Simulation summary

Q: What does MACE-MPA-0 (machine-learned potential) give for Fe4Pt5 (No. 139)?
A: The elastic tensor component C44 is 122.0 GPa, the highest phonon frequency at q = 0 for the cell used in the calculation is 214.6 cm-1, the Poisson's ratio (Hill) is 0.313, the polycrystalline longitudinal sound velocity is 4.609 km s⁻¹, the transverse sound velocity v_t of the polycrystalline aggregate is 2.404 km s⁻¹ and the θ_D from elastic constants is 329.5 K.

Q: What does PET-MAD-S 1.6 (machine-learned potential) give for Zr5Ge3N (No. 193)?
A: The elastic tensor component C44 is 68.57 GPa and the Poisson's ratio (Hill) is 0.250.

Q: What does DFT (PBEsol) give for NbCr (No. 221)?
A: The elastic tensor component C44 is 40.99 GPa, the Poisson's ratio (Hill) is 0.368, the polycrystalline longitudinal sound velocity is 6.061 km s⁻¹, the transverse sound velocity v_t of the polycrystalline aggregate is 2.769 km s⁻¹ and the θ_D from elastic constants is 382.5 K.

Task: estimate the GFN1-xTB (tight binding) result for BeCu2Cl4 (No. 121).
Answer: elastic tensor component C44 14.25 GPa, Poisson's ratio (Hill) 0.366, polycrystalline longitudinal sound velocity 3.931 km s⁻¹, transverse sound velocity v_t of the polycrystalline aggregate 1.808 km s⁻¹ and θ_D from elastic constants 218.3 K

Q: What does MEAM (force field) give for Pt5Al (No. 123)?
A: The elastic tensor component C44 is 80.22 GPa, the Poisson's ratio (Hill) is 0.386, the polycrystalline longitudinal sound velocity is 4.366 km s⁻¹, the transverse sound velocity v_t of the polycrystalline aggregate is 1.883 km s⁻¹ and the θ_D from elastic constants is 257.9 K.

Task: estimate the PET-OMAD-S (machine-learned potential) result for Zr6C2N (No. 136).
Answer: elastic tensor component C44 94.72 GPa, Poisson's ratio (Hill) 0.292, polycrystalline longitudinal sound velocity 6.234 km s⁻¹, transverse sound velocity v_t of the polycrystalline aggregate 3.380 km s⁻¹ and θ_D from elastic constants 443.0 K

Task: estimate the MACE-MPA-0 (machine-learned potential) result for MnFe3CoNi (No. 99).
Answer: elastic tensor component C44 115.6 GPa, Poisson's ratio (Hill) 0.288, polycrystalline longitudinal sound velocity 5.354 km s⁻¹, transverse sound velocity v_t of the polycrystalline aggregate 2.920 km s⁻¹ and θ_D from elastic constants 431.8 K

Q: What does CHGNet 0.3.0 (machine-learned potential) give for NaLi2MoO3F3 (R3)?
A: The elastic tensor component C44 is 16.46 GPa, the highest phonon frequency at q = 0 for the cell used in the calculation is 835.1 cm-1, the mixing energy relative to Na3MoO3F3 and Li3MoO3F3 in the R3 structure is -3.943 meV per atom, the Poisson's ratio (Hill) is 0.296, the polycrystalline longitudinal sound velocity is 4.379 km s⁻¹ and the transverse sound velocity v_t of the polycrystalline aggregate is 2.356 km s⁻¹.

Task: estimate the MACE-MPA-0 (machine-learned potential) result for MgPt4Ni4 (I4/mmm).
Answer: elastic tensor component C44 119.7 GPa, highest phonon frequency at q = 0 for the cell used in the calculation 334.4 cm-1, Poisson's ratio (Hill) 0.310, polycrystalline longitudinal sound velocity 4.578 km s⁻¹, transverse sound velocity v_t of the polycrystalline aggregate 2.402 km s⁻¹ and θ_D from elastic constants 334.3 K

Q: What does PET-MAD-S 1.6 (machine-learned potential) give for CaMg2S3 (No. 164)?
A: The elastic tensor component C44 is 51.37 GPa, the Poisson's ratio (Hill) is 0.227, the polycrystalline longitudinal sound velocity is 7.228 km s⁻¹, the transverse sound velocity v_t of the polycrystalline aggregate is 4.293 km s⁻¹ and the θ_D from elastic constants is 527.0 K.

Task: estimate the PET-OMat-S (machine-learned potential) result for NaIBr2 (P63/mmc).
Answer: elastic tensor component C44 1.37 GPa and Poisson's ratio (Hill) 0.378

Task: estimate the DFT (PBEsol) result for wurtzite GaAs.
Answer: elastic tensor component C44 34.58 GPa, Poisson's ratio (Hill) 0.244, polycrystalline longitudinal sound velocity 4.874 km s⁻¹, transverse sound velocity v_t of the polycrystalline aggregate 2.835 km s⁻¹ and θ_D from elastic constants 330.8 K
In experiments on GaAs (F-43m), the Poisson's ratio is 0.24, the longitudinal speed of sound is 5.24 km/s and the transverse speed of sound is 3.35 km/s (300 K). In experiments on GaAs (zincblende, F-43m), the Debye temperature is 344 K (300 K).